Calculated properties

Q: What does RPBE give for P segregated at the Σ7 (321)[-111] symmetric tilt grain boundary in fcc Ir (one solute atom per 0.83 nm²) (remark: only its sign in r2SCAN was checked against measurements)?
A: The Rice-Wang strengthening energy per solute atom (positive = strengthening, negative = embrittling), solute left at its as-cleaved site is -0.73 eV.

Task: estimate the r²SCAN result for substitutional B on the Al site in cubic aluminum arsenide (neutral).
Answer: boron–arsenic distance for the 4 closest arsenic neighbors 2.18 angstrom and B–As bond-stretching force constant (4 nearest As neighbours) 4.1 eV/Å²

Task: estimate the r²SCAN result for an In atom (bonded to 5 O and 1 H; to 5 O without the defect; 1.90 Å from the defect) at interstitial H (charge -1; as H on metal; nearest metals Zn at 1.7 Å, In at 1.9 Å, Zn at 2.3 Å, Zn at 2.9 Å and Ga at 3.1 Å) in amorphous In-Ga-Zn oxide (In:Ga:Zn = 1:1:2) (remark: not checked against measurements; a learned potential made the glass; usually not the lowest form at this charge; includes a lasting rearrangement of the glass; without the cell's charged background, about 0.2 eV higher per unit of positive charge; with the core hole its sign may differ).
Answer: ΔEB(In 1s, initial state) with respect to the pristine-film In average -0.20 eV and initial-state indium 1s core-electron binding energy minus that of the same atom without the defect -0.29 eV

Q: What does optB88-vdW//r2SCAN+rVV10 give for the reaction RuCpEt(CO)2 → Ru(C5H5)Et(CO)* + CO* (RuCpEt(CO)2 = dicarbonyl(cyclopentadienyl)(ethyl)ruthenium) on Mo (110), bare (1.12 nm² cell) (remark: r2SCAN+rVV10 missed its lab check on barriers)?
A: The activation barrier from the adsorbed state is 0.13 eV and the TS energy relative to separated reactants is -3.56 eV.

Task: estimate the r²SCAN result for shear displacement of 1/3[2-1-10] across the (01-10) slip plane in TiSi2 (titanium disilicide) (space group P6_222) (between atomic planes 0.66 Å apart).
Answer: magnitude of the slip vector 4.706 angstrom

Task: estimate the GGA-PBEsol result for S substituting for Si at the metastable form of the coincidence interface of tetragonal MoSi2(110) with O-terminated α-quartz SiO2(0001) (one solute atom per 1.59 nm², matched at 9:7 surface cells, rotated by 19°, SiO2 strained by 4.4% and 4%) (remark: not checked against measurements; an idealized interface, with no sites tried inside the SiO2; the partner has distorted; the clean interface may be only metastable).
Answer: energy change on moving the solute from a substitutional site in bulk MoSi2 to the most stable segregation site -2.16 eV

Q: What does RPBE give for substitutional S on the Co site in fluorite-type cobalt disilicide (space group Fm-3m) (remark: not checked against measurements)?
A: The defect relaxation volume is 9.6 Å^3, the slope of the defect formation energy versus biaxial strain in the (001) plane (tensile positive) is -77 meV/% and the slope of defect formation energy vs. axial tensile strain, uniaxial stress in the [100] direction is -24 meV/%.

Task: estimate the rev-vdW-DF2 on r2SCAN+rVV10 geometries result for one tungsten atom on an unsupported, defect-free hexagonal bilayer of SiO2 (remark: the same calculation in r2SCAN+rVV10 missed its lab check; the top is a crossing of two electronic states).
Answer: energy of the transition state for crossing the sheet, with the free atom as zero 0.89 eV

Task: estimate the r2SCAN+rVV10 result for a gain peak (mostly the antisymmetric Ge-H stretch of GeH3 bonded to Ge) in the infrared difference spectrum (after less before, reacting groups only, field normal to the surface, 20 cm-1 line width) of the step GeH4(g) → GeH3* + H* (at the two atoms of one dimer (bare Ge and bare Ge)) on otherwise H-covered Si(001)-2×1 (2.4 nm² cell) (remark: the product may have lower forms).
Answer: harmonic wavenumber 2139 cm^-1

Q: What does HSE give for an interstitial H atom in Si2ON2 (disilicon dinitride oxide) (space group Cmc2_1)?
A: The closest hydrogen–nitrogen distance, charge state +1 is 1.04 angstrom and the closest hydrogen–silicon distance, charge state -1 is 1.52 angstrom.

Q: What does DD-r2SCAN give for a defect pair of substitutional B on the Mg site and substitutional N on the O site in MgO (magnesium oxide) (space group Fm-3m) (in its lowest form at each charge) (remark: not checked against measurements)?
A: The defect relaxation volume for q = 0 is 2.9 Å^3, the lower bound over defect orientations of the formation energy change per unit tensile biaxial strain in the (001) plane, defect charge 0 is -63 meV/%, the maximum dE_f/dε over defect orientations for biaxial tensile strain in the (001) plane, charge state 0 is -38 meV/%, the lowest slope of formation energy vs. tensile strain among defect orientations, uniaxial stress along [110], charge 0 is -54 meV/% and the dE_f/dε for uniaxial stress ∥ [110] (ε > 0 in tension, q = 0, max. over orientations) is 15 meV/%.

Q: What does r2SCAN on HSE06 geometries give for substitutional C on the Si site in α-quartz silica (charge -1, spin 1/2, about C1 symmetry, nucleus: Si with 4 O at 1.61 to 1.63 Å, 2.63 Å from the atom with the most spin) (remark: this charge is never the stable one; the isotropic part lacks core polarization)?
A: The isotropic hyperfine constant a(²⁹Si) is -16.2 MHz and the ²⁹Si anisotropic hyperfine parameter b (with A∥ = a + 2b) is -2.01 MHz.

Q: What does transition-state theory on rev-vdW-DF2//r2SCAN+rVV10 give for the reaction Hf(NEtMe)4 → C12H31HfN4* + H* (by C-H scission; Hf(NEtMe)4 = tetrakis(ethylmethylamido)hafnium) at a full inhibitor layer of butanethiol (bound by BuSH → C4H9* + S* + ½ H2; 2.7 per nm²) on W (110), bare (1.48 nm² cell, gas at 10 Pa) (remark: not checked against measurements; its electronic state is in doubt; the inhibitors move aside, over an unknown barrier; with estimated vibrations)?
A: The Arrhenius activation energy Ea with the adsorbed state as initial state, T = 250 °C is 0.94 eV and the base-10 logarithm of the unimolecular rate constant from the adsorbed state in s⁻¹ at 250 °C is 0.4.

Task: estimate the binary-encounter-Bethe (BEB) theory on Hartree-Fock orbitals with an ωB97M-V threshold result for gaseous BOCl (name: chlorooxoboron) (remark: not checked against measurements).
Answer: maximum total EI cross section 5.58 Å² and electron energy at the ionization cross section maximum 84 eV

Q: What does RPBE on r2SCAN geometries give for W diffusion by exchange with a vacancy in Cu (copper) (space group Fm-3m) (on Cu's site, paired with a vacancy of Cu) (remark: not checked against measurements)?
A: The barrier to long-range 3D migration is 1.11 eV, the maximum saddle-point energy of the dopant-moving jumps, with the lowest dopant–vacancy pair as zero is 1.11 eV and the binding energy of the solute–vacancy pair (positive values mean binding) is 0.03 eV.

Task: estimate the r²SCAN result for La,Nb-codoped polar orthorhombic ZrO2 (Pca2₁) with 6.25% La and 6.25% Nb on the cation sites (stress-free, one quasi-random Zr28La2Nb2O64 cell, uniform polarization reversal through the tetragonal structure) (remark: not checked against measurements; probably an upper bound).
Answer: switching barrier Eb 21.7 meV per formula unit

Task: estimate the ωB97X-D3(BJ) result for the gas-phase abstraction Ir(MeCp)(chd) + CH3 → Ir(cyclo[CH2CHCHCHCHCH])(MeCp) + CH4 (chd: 1,3-cyclohexadiene).
Answer: S(products) − S(reactants) at 298 K and 1 bar 0.2 J/(mol K) and ΔZPE_rxn 1.7 kJ/mol

Q: What does HSE06 on r2SCAN+rVV10 geometries give for Gd impurity replacing Zr at the 180° DW on (010) in the polar o-phase (Pca2_1) of ZrO2 (with the tetragonal pattern reversed and the polar layers in register, which is locally Pbca, charge -1, defect at (0, 0, 0) of the non-polar parent's cell, one defect per 54 Å² of wall) (remark: not checked against measurements; uncorrected for its images' field, which can attract the wall)?
A: The defect–wall interaction energy, with attraction counted as positive is 0.057 eV and the magnitude of ΔE between the domains on either side of the wall is 0.001 eV.

Q: What does r2SCAN on r2SCAN+rVV10 geometries give for intact adsorbed MeSO3H on hydroxylated (-111) face of monoclinic-phase HfO2 bearing 2.3 terminal and 2.3 bridging OH groups per square nanometer (coverage 0.76 per nm²) (remark: at best metastable, as a reacted form is lower)?
A: The E_vac(with adsorbate) − E_vac(without adsorbate) is -0.97 eV.

Task: estimate the RPBE//rev-vdW-DF2 result for Rh(CH2CHCH)(CO)2* → Rh(CO)2* + CH2CHCH* on Al/Rh-terminated RhAl(110) (remark: the saddle has no imaginary mode on a rigid slab).
Answer: energy barrier for the surface reaction from the adsorbed initial state 0.64 eV

Task: estimate the ωB97M-V//PBE0-D3(BJ) result for the gas-phase reaction La(OiPr)3 + NH3 → La(NH2)(OiPr)2 + iPrOH (remark: not checked against measurements).
Answer: reaction enthalpy at 298 K 88.0 kJ/mol, reaction Gibbs free energy at 298 K and 1 bar 76 kJ/mol, reaction Gibbs free energy at 500 K and 1 bar 66 kJ/mol and reaction Gibbs free energy at 700 K and 1 bar 54 kJ/mol

Task: estimate the ωB97M-V//ωB97X-D3(BJ) result for the gas-phase ion-pair formation e⁻ + PO(OMe) → PO⁻ + OCH3⁺ (rearranged) + e⁻ (remark: not checked against measurements).
Answer: thermodynamic threshold energy at 0 K 10.45 eV

Task: estimate the harmonic transition-state theory on rev-vdW-DF2 result for the reaction cyclo[CH(SiI3)CHCHCHCH]* → (Cp)* + SiI3* on Si-terminated MnP-type RhSi(011) (axes b < a < c) (remark: this method missed its lab check on barriers; a reactant or product has no intact minimum).
Answer: lg(k_fwd/s⁻¹) at 200 °C 3.3, lg(k_fwd/s⁻¹) at 300 °C 5.2, lg(k_fwd/s⁻¹) at 400 °C 6.6 and log10 of the reaction probability per gas-surface collision at 300 °C 0.0

Task: estimate the ωB97X-D3(BJ) result for gaseous SiFCl3 (name: trichlorofluorosilane).
Answer: zero-point energy 0.238 eV, lowest harmonic vibrational frequency 162 cm^-1 and highest harmonic vibrational frequency 944 cm^-1